Formula; Symmetry; Case; Theory; Result
Nb3CrAl2C2; P3m1; Sn substituting for Al (15-fold site), 1 in 8; r²SCAN+SOC; N(E) within ~0.4 eV of EF 0.501 states/eV per atom
Y₃PtZn₂; P3̄m1, no. 164; Hᵢ×, 36-atom host supercell; r²SCAN+SOC; N(E) within ~0.4 eV of EF 0.531 states/eV per atom
Pt₃Ge₂; Cmcm, no. 63; Sc_Ge (7-fold site), on 1 of 12 sublattice sites; r²SCAN+SOC; N(E) within ~0.4 eV of EF 0.377 states/eV per atom
TaW₃Se₆Te₂; Pmm2, no. 25; Bi_Se (site 1 of 3), Bi doping level: 8.33%; HSE06+D3(BJ); N(E) within ~0.4 eV of EF 0.321 states/eV per atom
delta-Pd₂Al₃; P3̄m1, no. 164; Fe_Al (11-fold site), on 1 of 18 sublattice sites; r2SCAN; "N(E) within ~0.4 eV of EF 0.286 states/eV per atom; spin polarization around the Fermi energy -12.33 %; total spin magnetic moment of the cell 3.593 μ_B; largest single-site spin moment (m_max) 3.445 μ_B"
CaTi₂O₄; Cmcm, no. 63; -; HISS; N(E) within ~0.4 eV of EF 0.071 states/eV per atom
TaIr; Pmma; Ti substituting for Ir (site 1 of 2), 1 in 12; HSE06; N(E) within ~0.4 eV of EF 0.611 states/eV per atom
Y₂AuCuSi₂; P6̄m2, no. 187; -; TM; N(E) within ~0.4 eV of EF 0.470 states/eV per atom